We ran PBE0-D3(BJ)/SMD//B3LYP-D4 with 12 explicit outer waters on the aqueous equilibrium C5H2F6O2 ⇌ C5HF6O2⁻ + H⁺ (ligand, in any protonation state: hexafluoroacetylacetonate) (remark: the method's mean absolute error on like measurements is 1.6 log units) and found that its acidity constant pK_a at 25 °C is -3.0.

When the aqueous equilibrium [Hf(OH)(H2O)7]³⁺ ⇌ [Hf(OH)2(H2O)6]²⁺ + H⁺ is calculated with r2SCAN-D4/SMD//B3LYP-D4 with 12 explicit outer waters (remark: the same calculation in ωB97M-V/SMD missed its lab check; the method's mean absolute error on like measurements is 2.6 log units), the acidity constant pK_a at 25 °C is 0.3.

When the ionization of the monoanion [SeO₃(OH)]⁻ to the dianion [SeO₄]²⁻ and H⁺ in aqueous media is calculated with PBE0-D3(BJ)/SMD//B3LYP-D4 with no outer waters and a literature proton hydration energy (remark: the same calculation in ωB97M-V/SMD missed its lab check; the method's mean absolute error on like measurements is 4.1 log units), the acidity constant pK_a at 25 °C is 6.5.

We ran LC-ωPBE-D3(BJ)/SMD//B3LYP-D4 with no outer waters and a literature proton hydration energy on the acid ionization [Ta(H₃SiO₄)(OH)₄(H₂O)](aq) ⇌ H⁺(aq) + [TaO(H₃SiO₄)(OH)₃(H₂O)]⁻(aq) (ligand, in any protonation state: silicate) (remark: the same calculation in ωB97M-V/SMD missed its lab check; the method's mean absolute error on like measurements is 4.1 log units) and found that its acidity constant pK_a at 25 °C is 7.6.

We ran r2SCAN-D4/SMD//B3LYP-D4 with 12 explicit outer waters on the aqueous equilibrium [TiO(C2H4O2)(H2O)4]²⁺ ⇌ [TiO(C2H3O2)(H2O)4]⁺ + H⁺ (ligand, in any protonation state: acetate) (remark: the same calculation in ωB97M-V/SMD missed its lab check; the method's mean absolute error on like measurements is 2.6 log units) and found that its acidity constant pK_a at 25 °C is -3.6.

When the acid dissociation [Ce(HSO₄)(H₂O)₇]²⁺ ⇌ [Ce(SO₄)(H₂O)₇]⁺ + H⁺ in water (ligand, in any protonation state: sulfate) is calculated with PBE0-D3(BJ)/SMD//B3LYP-D4 with no outer waters and a literature proton hydration energy (remark: the same calculation in ωB97M-V/SMD missed its lab check; the method's mean absolute error on like measurements is 4.1 log units), the acidity constant pK_a at 25 °C is -1.9.

When the equilibrium C₄H₅O₆⁻(aq) ⇌ C₄H₄O₆²⁻(aq) + H⁺(aq) (ligand, in any protonation state: L-tartrate) is calculated with r2SCAN-D4/SMD//B3LYP-D4 with no outer waters and a literature proton hydration energy (remark: the same calculation in ωB97M-V/SMD missed its lab check; the method's mean absolute error on like measurements is 3.4 log units), the acidity constant pK_a at 25 °C is 5.2.

When the aqueous equilibrium [Al(HSO4)(H2O)5]²⁺ ⇌ [Al(SO4)(H2O)5]⁺ + H⁺ (ligand, in any protonation state: sulfate) is calculated with PBE0-D3(BJ)/SMD//B3LYP-D4 with no outer waters and a literature proton hydration energy (remark: the same calculation in ωB97M-V/SMD missed its lab check; the method's mean absolute error on like measurements is 4.1 log units), the acidity constant pK_a at 25 °C is -8.0.

When the acid ionization [Ge(C₂H₃O₂)(OH)₃(H₂O)](aq) ⇌ H⁺(aq) + [Ge(C₂H₃O₂)(OH)₄]⁻(aq) (ligand, in any protonation state: acetate) is calculated with DLPNO-CCSD(T)/CBS//B3LYP-D4 plus ωB97M-V/SMD solvation with no outer waters and a literature proton hydration energy (remark: the same calculation in ωB97M-V/SMD missed its lab check; the method's mean absolute error on like measurements is 4.4 log units), the acidity constant pK_a at 25 °C is 1.9.

When the loss of H⁺ from [Cr(OH)(H₂O)₄]⁺ to give [Cr(OH)₂(H₂O)₃] in water is calculated with ωB97M-V/SMD//B3LYP-D4 with no outer waters and a literature proton hydration energy (remark: this method missed its lab check; the method's mean absolute error on like measurements is 4.1 log units), the acidity constant pK_a at 25 °C is 9.5 and the Δ_rG° at 25 °C is 54.1 kJ/mol.

When the acid dissociation [Pd(C₂H₃N₃)(H₂O)₃]²⁺ ⇌ [Pd(C₂H₃N₃)(OH)(H₂O)₂]⁺ + H⁺ in water (ligand, in any protonation state: 1,2,4-triazole) is calculated with r2SCAN-D4/SMD//B3LYP-D4 with no outer waters and a literature proton hydration energy (remark: the same calculation in ωB97M-V/SMD missed its lab check; the method's mean absolute error on like measurements is 4.0 log units), the acidity constant pK_a at 25 °C is -0.6.

When the ionization of the monoanion [WOF₄(OH)]⁻ to the dianion [WO₂F₄]²⁻ and H⁺ in aqueous media is calculated with PBE0-D3(BJ)/SMD//B3LYP-D4 with no outer waters and a literature proton hydration energy (remark: the same calculation in ωB97M-V/SMD missed its lab check; the method's mean absolute error on like measurements is 4.1 log units), the acidity constant pK_a at 25 °C is 4.0.

We ran ωB97M-V/C-PCM//B3LYP-D4 with no outer waters and a literature proton hydration energy on the acid dissociation [Ru(NO₃)(H₂O)₅]²⁺ ⇌ [Ru(NO₃)(OH)(H₂O)₄]⁺ + H⁺ in water (ligand, in any protonation state: nitrate) (remark: the same calculation in ωB97M-V/SMD missed its lab check; a structure keeps a stray imaginary mode) and found that its acidity constant pK_a at 25 °C is -9.9.

We ran ωB97M-V/SMD//B3LYP-D4 with no outer waters and a literature proton hydration energy on aqueous H⁺ dissociation ([MnF₂(H₂O)₄] = [MnF₂(OH)(H₂O)]⁻ + 2 H₂O + H⁺) (remark: this method missed its lab check; the method's mean absolute error on like measurements is 4.1 log units) and found that its acidity constant pK_a at 25 °C is 10.4 and its Δ_rG° at 25 °C is 59.3 kJ/mol.

When the ionization of the monoanion [Zr(OH)₅(H₂O)]⁻ to the dianion [Zr(OH)₆]²⁻ and H⁺ in aqueous media is calculated with ωB97M-V/SMD//B3LYP-D4 with 12 explicit outer waters (remark: this method missed its lab check; the method's mean absolute error on like measurements is 1.6 log units), the acidity constant pK_a at 25 °C is 10.2 and the Δ_rG° at 25 °C is 58.5 kJ/mol.

We ran r2SCAN-D4/SMD//B3LYP-D4 with no outer waters and a literature proton hydration energy on the aqueous equilibrium [Ga(OH)3(H2O)2] ⇌ [Ga(OH)4]⁻ + H2O + H⁺ (remark: the same calculation in ωB97M-V/SMD missed its lab check; the method's mean absolute error on like measurements is 4.0 log units) and found that its acidity constant pK_a at 25 °C is 3.2.

When the acid dissociation [Zn(NH₂OH)(H₂O)₅]²⁺ ⇌ [Zn(NH₂OH)(OH)(H₂O)₄]⁺ + H⁺ in water (ligand, in any protonation state: hydroxylamine) is calculated with ωB97M-V/SMD//B3LYP-D4 with 12 explicit outer waters (remark: this method missed its lab check; the method's mean absolute error on like measurements is 1.6 log units), the acidity constant pK_a at 25 °C is 6.2 and the Δ_rG° at 25 °C is 35.6 kJ/mol.

We ran r2SCAN-D4/SMD//B3LYP-D4 with 12 explicit outer waters on the aqueous equilibrium [Ge(C4H4O6)(OH)3(H2O)]⁻ ⇌ [Ge(C4H3O6)(OH)3]²⁻ + H2O + H⁺ (ligand, in any protonation state: L-tartrate) (remark: the same calculation in ωB97M-V/SMD missed its lab check; the method's mean absolute error on like measurements is 2.6 log units) and found that its acidity constant pK_a at 25 °C is 6.1.

When the deprotonation of C₂H₉N₂⁺ to C₂H₈N₂ and H⁺ in aqueous solution (ligand, in any protonation state: ethylenediamine) is calculated with ωB97M-V/C-PCM//B3LYP-D4 with no outer waters and a literature proton hydration energy (remark: the same calculation in ωB97M-V/SMD missed its lab check), the acidity constant pK_a at 25 °C is 8.1.

When the aqueous equilibrium [YCl(H2O)7]²⁺ ⇌ [YCl(OH)(H2O)6]⁺ + H⁺ is calculated with PBE0-D3(BJ)/SMD//B3LYP-D4 with no outer waters and a literature proton hydration energy (remark: the same calculation in ωB97M-V/SMD missed its lab check; the method's mean absolute error on like measurements is 4.1 log units), the acidity constant pK_a at 25 °C is 9.6.

When the aqueous equilibrium [Pd(H2O)4]²⁺ ⇌ [Pd(OH)(H2O)3]⁺ + H⁺ is calculated with ωB97M-V/SMD//B3LYP-D4 with no outer waters and a literature proton hydration energy (remark: this method missed its lab check; the method's mean absolute error on like measurements is 4.1 log units), the acidity constant pK_a at 25 °C is -2.4 and the Δ_rG° at 25 °C is -13.9 kJ/mol.

When the equilibrium C₃H₆NO₃⁻(aq) ⇌ C₃H₅NO₃²⁻(aq) + H⁺(aq) (ligand, in any protonation state: L-serinate) is calculated with ωB97M-V/SMD//B3LYP-D4 with 12 explicit outer waters plus a DLPNO-CCSD(T) correction found without them (remark: the method's mean absolute error on like measurements is 1.0 log units), the acidity constant pK_a at 25 °C is 16.3.

When the aqueous equilibrium [VO2(C2H4O2)(H2O)3]⁺ ⇌ [VO(C2H3O2)(OH)2(H2O)] + H2O + H⁺ (ligand, in any protonation state: acetate) is calculated with r2SCAN-D4/SMD//B3LYP-D4 with no outer waters and a literature proton hydration energy (remark: the same calculation in ωB97M-V/SMD missed its lab check; the method's mean absolute error on like measurements is 4.0 log units), the acidity constant pK_a at 25 °C is -7.2.

We ran PBE0-D3(BJ)/SMD//B3LYP-D4 with 12 explicit outer waters on the acid dissociation [AlCl(H₂O)₅]²⁺ ⇌ [AlCl(OH)(H₂O)₄]⁺ + H⁺ in water (remark: the same calculation in ωB97M-V/SMD missed its lab check; the method's mean absolute error on like measurements is 2.2 log units) and found that its acidity constant pK_a at 25 °C is 3.4.

When the acid ionization [GeF(OH)₃(H₂O)](aq) ⇌ H⁺(aq) + [GeF(OH)₄]⁻(aq) is calculated with r2SCAN-D4/SMD//B3LYP-D4 with no outer waters and a literature proton hydration energy (remark: the same calculation in ωB97M-V/SMD missed its lab check; the method's mean absolute error on like measurements is 4.0 log units), the acidity constant pK_a at 25 °C is 4.1.

We ran ωB97M-V/SMD//B3LYP-D4 with 12 explicit outer waters on the conversion of [Hf(C₂H₃O₂)(OH)₃(H₂O)₃] to [Hf(C₂H₃O₂)(OH)₄(H₂O)]⁻ in water by H⁺ dissociation coupled with H₂O elimination (ligand, in any protonation state: acetate) (remark: this method missed its lab check; the method's mean absolute error on like measurements is 1.6 log units) and found that its acidity constant pK_a at 25 °C is 6.6 and its Δ_rG° at 25 °C is 37.8 kJ/mol.

When the loss of H⁺ and 2 H₂O from [Ba(HO₂)(H₂O)₈]⁺ in water to give [Ba(HO₂)(OH)(H₂O)₅] (ligand, in any protonation state: peroxide) is calculated with ωB97M-V/SMD//B3LYP-D4 with 12 explicit outer waters (remark: this method missed its lab check; the method's mean absolute error on like measurements is 1.6 log units), the acidity constant pK_a at 25 °C is 19.9 and the Δ_rG° at 25 °C is 113.4 kJ/mol.

When [Ru(C₆H₆O₇)(H₂O)₄]⁺ = [Ru(C₆H₅O₇)(H₂O)₃] + H₂O + H⁺ (aqueous) (ligand, in any protonation state: citrate) is calculated with LC-ωPBE-D3(BJ)/SMD//B3LYP-D4 with no outer waters and a literature proton hydration energy (remark: the same calculation in ωB97M-V/SMD missed its lab check; the method's mean absolute error on like measurements is 4.1 log units), the acidity constant pK_a at 25 °C is -3.7.

When the aqueous-phase deprotonation [Ru(H₂O)₆]³⁺ → [Ru(OH)(H₂O)₅]²⁺ + H⁺ is calculated with ωB97M-V/SMD//B3LYP-D4 with 12 explicit outer waters (remark: this method missed its lab check; the method's mean absolute error on like measurements is 1.6 log units), the acidity constant pK_a at 25 °C is -0.3 and the Δ_rG° at 25 °C is -1.8 kJ/mol.

When the acid dissociation [Bi(OH)(H₂O)₅]²⁺ ⇌ [Bi(OH)₂(H₂O)₄]⁺ + H⁺ in water is calculated with PBE0-D3(BJ)/SMD//B3LYP-D4 with 12 explicit outer waters (remark: the same calculation in ωB97M-V/SMD missed its lab check; the method's mean absolute error on like measurements is 2.2 log units), the acidity constant pK_a at 25 °C is 0.1.

We ran r2SCAN-D4/SMD//B3LYP-D4 with no outer waters and a literature proton hydration energy on the ionization of the monoanion [Si(H₂SiO₄)(OH)₃]⁻ to the dianion [SiO(H₂SiO₄)(OH)₂]²⁻ and H⁺ in aqueous media (ligand, in any protonation state: silicate) (remark: the same calculation in ωB97M-V/SMD missed its lab check; the method's mean absolute error on like measurements is 4.0 log units) and found that its acidity constant pK_a at 25 °C is 16.8.

When the conversion of [CoCl₂(H₂O)₄] to [CoCl₂(OH)(H₂O)₂]⁻ in water by H⁺ dissociation coupled with H₂O elimination is calculated with ωB97M-V/SMD//B3LYP-D4 with no outer waters and a literature proton hydration energy (remark: this method missed its lab check; the method's mean absolute error on like measurements is 4.1 log units), the acidity constant pK_a at 25 °C is 9.3 and the Δ_rG° at 25 °C is 52.8 kJ/mol.